Calculations on Ge substituting for Sn in Cu2HgSnSSe3 in Cm (1 in 4) with LDA (remark: doubtful: it includes the strain energy of another functional's geometry) yield a substitution energy of 0.1 eV.
Calculations on the (10-10) face of La2Rh3Zn intermetallic in #194 (4.8-Å-thick slab) with HSE06 yield a computed band gap of 0.0 eV.
Calculations on the neutral point defect v_Sn (12-fold site) in Sr3Pd4Sn7 intermetallic in #2 (28-atom supercell, referenced to the pure elements) with HSE06 (remark: doubtful: it includes the strain energy of another functional's geometry) yield a formation energy of 1.0 eV.
Calculations on the point defect As_P in Ni2PO5 in #70 (1-in-4 replacement) with TM (remark: doubtful: it includes the strain energy of another functional's geometry) yield a substitution energy of 4.0 eV.
With r2SCAN, we obtain for the neutral point defect v_Zr in ZrTaC2 (zirconium tantalum carbide) in #12 (32-atom supercell) a density of states within about 0.4 eV of the Fermi level of 0.206 states/eV per atom.
With HSE06, we obtain for the neutral point defect v_C in HgZnC4N4Se4 in #1 (28-atom supercell) a mean outward shift of the defect site's first shell of neighbours of -0.293 Å and a largest shift of a host atom of 1.012 Å.
Calculations on Cd3Hg2Te5 (cadmium mercury telluride) in #8 with HSE06 yield a computed widest gap near the Fermi level of 0.814 eV and a computed gap between filled and empty levels of 0.814 eV.
Calculations on the point defect Mo_W in K2WCl4Br2 in #87 (1-in-4 replacement) with r2SCAN yield a spin polarisation near the Fermi level of 99.99 %, a net spin moment of the cell of 8 μB and a largest spin moment on one atom of 2.070 μB.
Calculations on the (010) face of TiCu2 intermetallic in #63 (9.0-Å-thick slab) with SCAN+rVV10 yield a density of states within about 0.4 eV of the Fermi level of 0.605 states/eV per atom.
With HSE06, we obtain for ReCr2O6 (rhenium chromium oxide) in #136 a net magnetic moment of 0.8 μB/atom.
With PBEsol+DMFT, we obtain for the point defect Cu_Pd in HfCoPdIn intermetallic in #216 (1-in-8 replacement) a largest lasting moment of a d shell in the paramagnet of 0.844 μB and a largest instantaneous moment of a d shell of 1.557 μB.
Calculations on Ta5Mo4 intermetallic in #139 with EAM (force field) yield a volume of 17 Å³/atom.
Calculations on Na2CoF2Cl2 in C2/m with TASK yield a largest spin moment on one atom of 2.713 μB.
Calculations on IrIn2 intermetallic in #140 with PBEsol yield a lattice constant a of 6.423 Å, a lattice constant c of 5.711 Å, a density of 11.89 g/cm³, a mean distance to the nearest neighbour of 2.774 Å and a shortest distance between two atoms of 2.774 Å.
With r2SCAN+SOC, we obtain for the (11-20) face of HfTa2NbN4 (hafnium tantalum niobium nitride) in #156 (6.0-Å-thick slab) (remark: doubtful: it includes the strain energy of another functional's geometry) a surface energy of 2.6 J/m2.
Calculations on Cu substituting for Cd in Mg3CdSe4 in P-43m (1 in 8) with BLYP (remark: doubtful: it includes the strain energy of another functional's geometry) yield a substitution energy of 2.1 eV.
Calculations on the neutral point defect v_Te (site 5 of 7) in HfZr3SeTe7 in #6 (24-atom supercell) with rVV10 yield a density of states within about 0.4 eV of the Fermi level of 0.486 states/eV per atom.
Calculations on the (100) face of LaInOSe2 in #129 (4.1-Å-thick slab) with r2SCAN yield a computed smallest direct gap of 2.082 eV.
With r2SCAN+SOC, we obtain for the point defect La_Y in CrB-type yttrium monosilicide in #63 (1-in-16 replacement) a density of states within about 0.4 eV of the Fermi level of 0.511 states/eV per atom.
With r2SCAN, we obtain for Au6In intermetallic in #123 (remark: doubtful: the k-mesh, or the interpolation on it, may be too coarse) a density of states within about 0.4 eV of the Fermi level of 0.314 states/eV per atom.
With r2SCAN, we obtain for the (001) surface of Rh4Co in C2/m (16.8 Å film) a density of states within about 0.2 eV of the Fermi level of 1.336 states/eV per atom, a spin polarisation near the Fermi level of -1.69 % and a largest spin moment on one atom of 2.194 μB.
With PBEsol, we obtain for SrCa3Si2 (strontium calcium silicide) in #26 a mean electron effective mass of 0.19 m_e.
With PBEsol, we obtain for the (11-20) face of HfTa2MoC3 (hafnium tantalum molybdenum carbide) in #160 (7.8-Å-thick slab) a density of states within about 0.2 eV of the Fermi level of 0.598 states/eV per atom.
Calculations on the (111) face of Te (tellurium) in #221 (10.9-Å-thick slab) with HSE06 (remark: doubtful: the gap is so narrow that the bands may be crossed or inverted) yield a computed band gap of 0.1 eV. In the lab, bulk Te (P3121) shows a band gap of 0.33 eV (0 K).